Computed values

Calculations on CoIn2Sc3 (P4/mmm) (+2.4% biaxial strain in the (110) plane, other dimensions held) with BEEF-vdW yield a density of states within about 0.2 eV of the Fermi energy of 0.538 states/eV per atom, a DOS spin polarization near E_F of -7.21 %, a maximum spin magnetic moment on a single atom of 1.133 μB and a mean biaxial stress (tension positive) of 3.659 GPa.
With PET-MAD-S 1.6 (machine-learned potential), we obtain for NbNiPt (C2/c) (+1.5% biaxial strain in the (001) plane) (remark: without LO-TO splitting) a highest optical phonon frequency at Γ of 284 cm-1.